Simulation summary

Formula; Case; Theory; Remark; W 4f7/2 core-level binding energy (CLBE, Fermi-level reference, aligned to one measured peak) [eV]; XPS chemical shift of W 4f7/2 from the substrate component [eV]; Initial-state W 4f7/2 chemical shift referenced to the substrate signal [eV]; Final-state relaxation term in BE(W 4f7/2) − BE(substrate W 4f7/2) [eV]
clean W(110); "surface W atom (bonded to H and 10 W, and to O of the adsorbate; 0.1 Å above the adsorbate-free surface's top heavy atom) beside the adsorbed product of the step OH* → O* + H* (earlier: OH is adsorbed alone), coverage 0.88 × 10¹⁴ cm⁻²"; r2SCAN ΔSCF on r2SCAN+rVV10 geometries; "its lab check passed, but had no case like this; the product may have lower forms"; 31.54; 0.15; 0.29; -0.14